Simulation summary

1. NaFeS₂O₈ in C2/m, Co replacing Fe, 1 of 4 replaced: DFT (PBEsol) (remark: not the ground state) computed widest gap near the Fermi level 0.414 eV, computed gap between filled and empty levels 0.414 eV
2. La-Ni-Al compound LaNiAl in P2₁/c, Cd replacing Al, 1 of 8 replaced: r2SCAN+SOC (remark: doubtful: it includes the strain energy of another functional's geometry) substitution energy 0.82 eV
3. CaAg₂GeSi(100) in I4mm, 4.3 Å slab: SevenNet-l3i5 (machine-learned potential) surface energy 0.80 J/m2
4. Ta-Ru-Pt compound Ta₂RuPt in I4/mmm: DFT (PBEsol) formation energy -0.48 eV/atom